HSE06 ΔSCF on r2SCAN+rVV10 geometries run on Si(100)-(2×1), with one Cl on each dimer atom, surface Si atom (bonded to Cl and 2 Si, and to F of the adsorbate; 2.0 Å below the adsorbate-free surface's top heavy atom; one of 2 alike) beside reacted XeF2 (split into Xe (with no bond to the surface) and 2 × F (on Si)), coverage 0.85 per nm² (remark: its lab check passed, but had no case like this; other products may be lower) finished: Si 2p3/2 core-electron binding energy (CEBE) from the adsorbate-free substrate's vacuum level on a scale anchored to one measured line = 107.09 eV, Si 2p3/2 binding energy shift relative to the substrate peak = 2.02 eV